Simulation summary

Compound	Space group	System	Method	Result
molybdic oxide (MoO₃)	P6₃	ε_biax = +2.4% in the (10-10) plane, all other strains zero	r²SCAN	E_strained − E_unstrained 8.401 meV/atom; avg. in-plane stress (+ = tension) 4.298 GPa
chalcopyrite copper indium ditelluride	-	-2% strain applied along the [100] axis	r²SCAN	E_strained − E_unstrained 1.387 meV/atom; uniaxial stress (tension positive) -0.718 GPa
Cs₂H₅KOZr	I4mm	+1% strain applied along the [100] axis	r²SCAN	E_strained − E_unstrained 0.196 meV/atom; uniaxial stress (tension positive) 0.299 GPa
MgCu4Sn	F-43m	+2% biaxial strain in the (001) plane	PET-OMAD-S (machine-learned potential)	E_strained − E_unstrained 5.260 meV/atom; avg. in-plane stress (+ = tension) 2.889 GPa
ZrSn2S2Se4	P3m1	+2.4% uniaxial strain along [0001]	LDA	E_strained − E_unstrained 0.941 meV/atom; uniaxial stress (tension positive) 0.692 GPa
BiI₆Li₂Na	R3	-1.5% (0001) biaxial strain	PET-OMat-S (machine-learned potential)	E_strained − E_unstrained 1.423 meV/atom; avg. in-plane stress (+ = tension) -0.427 GPa
Cu₂S₂Se₂SiZn	Fmm2	-2% (001) biaxial strain	r²SCAN	E_strained − E_unstrained 5.019 meV/atom; avg. in-plane stress (+ = tension) -2.108 GPa
GaIn₂N₅Y₂	R-3m	-1.5% (10-10) biaxial strain	CHGNet 0.3.0 (machine-learned potential)	E_strained − E_unstrained 1.957 meV/atom; avg. in-plane stress (+ = tension) -2.052 GPa
HfS₅SeSn₂	Cm	-1.5% strain applied along the [001] axis	PET-MAD-S 1.6+D3(BJ) (machine-learned potential)	E_strained − E_unstrained 0.575 meV/atom; uniaxial stress (tension positive) -0.550 GPa
Nb2O5	C2/m	+2% uniaxial strain along [001]	GGA-PBEsol	E_strained − E_unstrained 0.205 meV/atom; uniaxial stress (tension positive) 0.185 GPa
Ag₃SSe₃Ta	R3m	ε_biax = -2.25% in the (0001) plane, all other strains zero	PET-OMat-S (machine-learned potential)	E_strained − E_unstrained 4.689 meV/atom; avg. in-plane stress (+ = tension) -1.170 GPa
rhombohedral potassium metaniobate	R3m	+4.5% strain along the [11-20] axis, no transverse cell relaxation	r²SCAN	E_strained − E_unstrained 15.82 meV/atom; uniaxial stress (tension positive) 8.427 GPa
ordered Ge₀.₅Si₀.₅O₂	Cmmm	+4.5% shear, axes [001] and [100]	LAK	E_strained − E_unstrained 13.07 meV/atom; stress in shear 10.68 GPa
SrSnO3	Cmcm	+0.8% uniaxial strain along [100]	GGA-PBEsol	E_strained − E_unstrained 0.755 meV/atom; uniaxial stress (tension positive) 2.292 GPa
AuH₂Li	R-3m	-3% strain applied along the [0001] axis	GGA-PBEsol	E_strained − E_unstrained 2.774 meV/atom; uniaxial stress (tension positive) -2.933 GPa
3R-tungsten(IV) sulfide	R3m	+1.5% shear, axes [1-100] and [11-20]	rev-vdW-DF2	E_strained − E_unstrained 1.193 meV/atom; stress in shear 1.414 GPa
Mg2Al2Te4Se	P-3m1	-1% uniaxial strain along [1-100]	rVV10	E_strained − E_unstrained 0.510 meV/atom; uniaxial stress (tension positive) -0.556 GPa
anatase titanium(IV) oxide	-	+1.5% strain applied along the [100] axis	GFN1-xTB (tight binding)	E_strained − E_unstrained 0.602 meV/atom; uniaxial stress (tension positive) 1.310 GPa
AgAl₂NaS₄	I-4	-1% (001) biaxial strain	CHGNet 0.3.0 (machine-learned potential)	E_strained − E_unstrained 0.253 meV/atom; avg. in-plane stress (+ = tension) -0.197 GPa
4H-SiC	P63mc	+0.5% biaxial strain in the (10-10) plane	GFN1-xTB (tight binding)	E_strained − E_unstrained 0.793 meV/atom; avg. in-plane stress (+ = tension) 2.243 GPa
CGe₁₃	I-4m2	-1% (001) biaxial strain	HSE	E_strained − E_unstrained 2.091 meV/atom; avg. in-plane stress (+ = tension) -1.604 GPa
nickel(II) stannate (NiSnO₃)	R-3	-1.5% strain applied along the [11-20] axis	PET-OMat-S (machine-learned potential)	E_strained − E_unstrained 1.714 meV/atom; uniaxial stress (tension positive) -3.112 GPa
Cd2Zn3S2Se3	Imm2	-2.25% uniaxial strain along [010]	GGA-PBEsol	E_strained − E_unstrained 2.515 meV/atom; uniaxial stress (tension positive) -1.554 GPa
LiNbO3-type ZnGeO3	R3c	-2% uniaxial strain along [11-20]	GGA-PBEsol	E_strained − E_unstrained 3.690 meV/atom; uniaxial stress (tension positive) -6.143 GPa
GaAlP2	P-4m2	-2.4% biaxial strain in the (110) plane, other dimensions held	LDA	E_strained − E_unstrained 14.98 meV/atom; avg. in-plane stress (+ = tension) -5.254 GPa
ordered Sn₀.₅Si₀.₅O₂	I-4	-2.4% strain applied along the [100] axis	N12	E_strained − E_unstrained 1.810 meV/atom; uniaxial stress (tension positive) -0.929 GPa
rock-salt TiC	Fm-3m	-1.5% uniaxial strain along [001]	GFN1-xTB (tight binding)	E_strained − E_unstrained 2.605 meV/atom; uniaxial stress (tension positive) -5.830 GPa
Al₃Bi₂GaP₂	R3m	-0.75% (0001) biaxial strain	r²SCAN	E_strained − E_unstrained 1.212 meV/atom; avg. in-plane stress (+ = tension) -1.009 GPa
platinum (Pt)	-	+2.25% (111) biaxial strain	GFN1-xTB (tight binding)	E_strained − E_unstrained -5.767 meV/atom; avg. in-plane stress (+ = tension) -0.444 GPa
post-perovskite magnesium metagermanate	Cmcm	-2% (010) biaxial strain	vdW-DF-cx	E_strained − E_unstrained 11.51 meV/atom; avg. in-plane stress (+ = tension) -9.762 GPa
β-plumbic oxide	-	ε_biax = +1.5% in the (110) plane, all other strains zero	LDA	E_strained − E_unstrained 7.479 meV/atom; avg. in-plane stress (+ = tension) 5.779 GPa
B₇NP₆	I-4m2	-3.6% strain along the [001] axis, no transverse cell relaxation	r²SCAN	E_strained − E_unstrained 17.68 meV/atom; uniaxial stress (tension positive) -14.52 GPa